{"compound": "GaAlN2", "space_group": "R3m, rhombohedral", "method": "RPBE", "theoretical band gap [eV]": 2.83}
{"compound": "Hf2Pd", "space_group": "I4/mmm, tetragonal", "system": "cell parameters taken from Hf2Au", "method": "GGA-PBEsol", "mean distance to the nearest neighbour [Å]": 2.915, "mean distance from the Pd site to its 12 nearest neighbours [Å]": 3.013}
{"compound": "Ru3Pt", "space_group": "P-6m2, hexagonal", "method": "GGA-PBE", "density of states within about 0.2 eV of the Fermi level [states/eV per atom]": 0.841, "mean Fermi velocity [10⁵ m/s]": 4.875}
{"compound": "LiYSe2", "space_group": "R-3m, rhombohedral", "method": "GGA-PBEsol", "bulk modulus [GPa]": 46}
{"compound": "Zr2InN", "space_group": "P63/mmc, hexagonal", "method": "r²SCAN", "formation energy [eV per atom]": -1.23}
{"compound": "δ-niobium dihydride", "system": "uniaxial [001] strain of +1.2%", "method": "r²SCAN", "density of states within about 0.2 eV of the Fermi level [states/eV per atom]": 0.322, "mean Fermi velocity [10⁵ m/s]": 5.597, "Drude plasma energy (mean over directions) [eV]": 6.039, "Drude plasma energy (in the basal plane) [eV]": 5.956, "Drude plasma energy (along c) [eV]": 6.202, "resistivity times mean free path, ρλ (mean over directions) [10⁻¹⁶ Ω m²]": 8.166}
{"compound": "fluorite-type AuGa2", "method": "WC", "density of states within about 0.2 eV of the Fermi level [states/eV per atom]": 0.313, "mean Fermi velocity [10⁵ m/s]": 11.57, "elastic constant C11 [GPa]": 92.41, "elastic constant C12 [GPa]": 75.42}
{"compound": "L12 Ni3Ge", "space_group": "Pm-3m, cubic", "system": "at a pressure of 4 GPa", "method": "GGA-PBEsol", "remark": "doubtful", "electron-phonon coupling constant λ": 0.098, "electrons' mean free path at 300 K [nm]": 12.39}